Simulation summary

cubic AlCu7 (Fm-3m), neutral missing Cu atom (VCu), Wyckoff 4a, (x, y, z) = (0, 0, 0), Cu-rich chemical potentials / r²SCAN / E_form 1.0 eV